DFT results

Q: What does DFT-r2SCAN give for orthorhombic ZnAgLa3 in Cmcm (remark: metallic, and in good metals electrons carry most of the heat)?
A: The K/μ is 1.83, the compressional wave velocity is 3.10 km/s, the transverse acoustic velocity is 1.75 km/s, the mean sound velocity v_m is 1.94 km/s, the Debye temperature is 187 K and the minimum lattice thermal conductivity κ_min is 0.38 W m-1 K-1.

Task: estimate the DFT-r2SCAN result for triclinic AlGaMn4 in P-1 (remark: metallic, and in good metals electrons carry most of the heat).
Answer: K/μ 1.50, compressional wave velocity 5.12 km/s, transverse acoustic velocity 3.04 km/s, mean sound velocity v_m 3.36 km/s, Debye temperature 412 K and minimum lattice thermal conductivity κ_min 1.1 W m-1 K-1